Formula & Symmetry & System & Theory & Remark & Result \\
\hline
trigonal TlAu₃O₂ & P-3m1 & - & GGA-PBEsol & - & mean atomic volume 19.6 Å³/atom \\
orthorhombic Al₃N₂As & Imm2 & - & SCAN & - & density of states within about 0.2 eV of the Fermi energy 0.144 states/eV per atom \\
In6AlAs4Sb3 & R3m & +2% biaxial strain in the (0001) plane, other dimensions held & GGA-PBEsol & - & energy relative to the unstrained structure 9.013 meV atom⁻¹; mean in-plane stress (negative in compression) 2.236 GPa \\
trigonal SiGe & P3m1 & -0.75% biaxial strain in the (0001) plane & GGA-PBEsol & - & energy relative to the unstrained structure 1.530 meV atom⁻¹; mean in-plane stress (negative in compression) -1.505 GPa \\
orthorhombic Sn₂GeSiO₈ & Cmm2 & - & HSEsol & - & calculated bandgap 3.22 eV \\
Na4ZnTe2Cl2 & I4/mmm & - & SevenNet-l3i5 (machine-learned potential) & - & ΔE_f -1.08 eV per atom \\
tetragonal Ca₂TiMoO₆ & P4/mmm & - & GGA-PBEsol & - & ΔE_f -2.81 eV per atom \\
trigonal PbSiC₂ & P3m1 & -0.5% biaxial strain in the (10-10) plane & GGA-PBE & - & energy relative to the unstrained structure 0.731 meV atom⁻¹; mean in-plane stress (negative in compression) -1.660 GPa \\
cubic Pd₃Cd₇ & Im-3m & - & PET-OMat-S (machine-learned potential) & without LO-TO splitting & highest optical phonon frequency at Γ 181 1/cm \\
Cu3Au-type NiPt₃ & - & - & DFT-LDA & - & net magnetization 0.22 μ_B/atom \\
orthorhombic TaMoCo₄Ni₂ & Amm2 & - & PET-OMat-S (machine-learned potential) & - & ΔE_f -0.17 eV per atom \\
Ni3Cu3Sn2 & R3m & at 6 GPa & revTPSS & - & calculated bandgap 0.00 eV \\
cubic PbTiO₃ & - & - & HSE03 & - & calculated bandgap 2.47 eV \\
monoclinic Al₂GeSiO₇ & Cm & - & r2SCAN meta-GGA & - & electron effective mass m* 0.45 m_0 \\
WMo3S8 & Pmm2 & - & GFN1-xTB (tight binding) & doubtful: it relaxed to a cell whose proportions differ from the given one's by over 8% & electron effective mass m* 0.83 m_0 \\
tetragonal ScInN₂ & P4/mmm & +1% uniaxial strain along [110], other dimensions held & PET-MAD-S 1.6 (machine-learned potential) & - & energy relative to the unstrained structure 1.189 meV atom⁻¹; uniaxial normal stress (compression negative) 3.151 GPa \\